According to r²SCAN, La2Ag2NiO4 (space group P4/mmm) has a flat-surface absorptance averaged over the solar spectrum of 59 %, a luminous transmittance in daylight (10 nm film) of 66 %, a plasmonic figure of merit −ε′/ε″ at 633 nm of 0.00, a reflectivity at 633 nm of 35 % and an a* − b* of -6.0.

According to r²SCAN, RhV3N (space group No. 221) has a flat-surface absorptance averaged over the solar spectrum of 37 %, a luminous transmittance in daylight (10 nm film) of 17 %, a plasmonic figure of merit −ε′/ε″ at 633 nm of 0.09, a reflectivity at 633 nm of 61 %, an imaginary part of the interband dielectric function averaged over 800–2500 nm of 48.7 and an average C_abs/V of a small sphere in water (λ = 700–1350 nm) of 3.6 μm² per μm³.

At the r2SCAN+D4 level, 1T-ZrTe2 (space group P-3m1) shows a flat-surface absorptance averaged over the solar spectrum of 58 %, a plasmonic figure of merit −ε′/ε″ at 633 nm of 0.26, a reflectivity at 633 nm of 49 % and a polarised reflectance contrast ΔR at 633 nm of 32 points.

According to r2SCAN+D4, TiSe5 (space group No. 63) has a flat-surface absorptance averaged over the solar spectrum of 55 %, a plasmonic figure of merit −ε′/ε″ at 633 nm of 0.14, a reflectivity at 633 nm of 52 % and a polarised reflectance contrast ΔR at 633 nm of 37 points.

According to r²SCAN, BaN4 (space group Pnma) (wavelength: 532, thickness: 10) has a flat-surface absorptance averaged over the solar spectrum of 43 %, a luminous transmittance in daylight (10 nm film) of 86 %, a width of the hyperbolic energy window of 0.00 eV and a polarised reflectance contrast ΔR at 532 nm of 23 points.

At the r²SCAN level, WAl2Cl2 (space group No. 139) shows a flat-surface absorptance averaged over the solar spectrum of 63 %, a luminous transmittance in daylight (200 nm film) of 0.00 %, a plasmonic figure of merit −ε′/ε″ at 555 nm of 0.00 and a reflectivity at 555 nm of 31 %.

According to r²SCAN, Ir6Ca4O19 (space group No. 197) (wavelength: 633, thickness: 10) has a flat-surface absorptance averaged over the solar spectrum of 65 %, a luminous transmittance in daylight (10 nm film) of 82 %, a width of the hyperbolic energy window of 0.00 eV, a polarised reflectance contrast ΔR at 633 nm of 0 points, an average C_abs/V of a small sphere in water (λ = 400–700 nm) of 16.0 μm² per μm³ and an average C_abs/V of a small sphere in water (λ = 700–1350 nm) of 19.6 μm² per μm³.

According to r²SCAN, ZrYTe2 (space group No. 166) has a flat-surface absorptance averaged over the solar spectrum of 41 %, a luminous transmittance in daylight (10 nm film) of 62 %, a plasmonic figure of merit −ε′/ε″ at 532 nm of 0.61 and a reflectivity at 532 nm of 45 %.

At the r²SCAN level, MnFeAl4N6 (space group R3m) shows a flat-surface absorptance averaged over the solar spectrum of 73 %, a luminous transmittance in daylight (200 nm film) of 1 %, a plasmonic figure of merit −ε′/ε″ at 555 nm of 0.00 and a reflectivity at 555 nm of 26 %.